Simulation summary

PBEsol run on Na2NbO6Ta in R3, #146 finished: mixing energy relative to NaNbO3 and NaTaO3 in the R3c structure = 2.146 meV atom⁻¹